Calculated properties

Compound & System & Method & Remark & ²⁹Si isotropic hf coupling (Axx + Ayy + Azz)/3 [MHz] & A_dip(²⁹Si) (A∥ = A_iso + 2A_dip) [MHz] \\
\hline
Si-I & complex of Zn at a substitutional site and Ge at a substitutional site, charge -1, spin 1/2, about Cs symmetry, nucleus: Si with 4 Si at 2.35 to 2.36 Å, 5.97 Å from the atom with the most spin & HSE06 & sensitive to the k-mesh; the isotropic part lacks core polarization & -10.6 & -3.49 \\